When SiC (alpha, P63mc) at ambient pressure is measured, the shear modulus is 186 GPa (293 K). When SiC (hexagonal, P63mc) at ambient pressure is measured, the Young's modulus is 480 GPa (293 K).
Q: What does DFT (PBEsol) give for 2H-silicon carbide (P6$_3$mc) (under 20 GPa pressure)?
A: The G$_{VRH}$ is 194.9 GPa, the E$_{VRH}$ is 479.8 GPa, the stiffness matrix element C11 is 599.2 GPa, the stiffness matrix element C12 is 182.1 GPa and the stiffness matrix element C13 is 115.0 GPa.